crystal, space group, theory, remark, formation energy [eV per atom]
InGaSb2, P3m1, PET-OMAD-S (machine-learned potential), -, -0.08
RbKAuSb, P21/m, HSE06 hybrid DFT, doubtful: it includes the strain energy of another functional's geometry, -0.55
Nb2Ni3RhAl6, #107, r2SCAN meta-GGA, -, -0.65
WPd2In, #123, OFR2, -, -0.12
MgZrPdCu, #216, rev-vdW-DF2, -, -0.44
Sr2PdGa3, #187, GGA-PBEsol, -, -0.57
Ca2InSbO6, C2/m, optPBE-vdW, -, -2.37
Tl2PbGeBr6, #146, MS0, doubtful: it includes the strain energy of another functional's geometry, -0.83
Cd3Sc3As3SeS2, #8, PET-OMat-S (machine-learned potential), -, -0.79
Bi2InTe4Cl, C2/m, r2SCAN meta-GGA, -, -0.42
D019 WIr3, -, mBEEF, -, -0.38
MgBeSbH, #156, MACE-MPA-0 (machine-learned potential), -, -0.10